CaAg2GeS4 in I-42m, -0.5% uniaxial strain along [001] | PET-MAD-S 1.6 (machine-learned potential) | average volume per atom: 21.6 Å³/atom
BaNiS3 in #194 | hybrid DFT (HSE06) (remark: doubtful: it includes the strain energy of another functional's geometry) | formation energy per atom: -1.00 eV atom⁻¹
CaH4K2 in #139 | DFT (r2SCAN) (remark: doubtful) | orientationally averaged effective hole mass (harmonic average): 2.614 m0
CsKNa2Hg4P4 in I4mm | DFT (r2SCAN) | average volume per atom: 27.2 Å³/atom